Simulation summary

DFT-r2SCAN run on monoclinic CrBiS2 (space group C2/m) finished: mean Bi-site bond distance (CN = 2) = 2.806 Å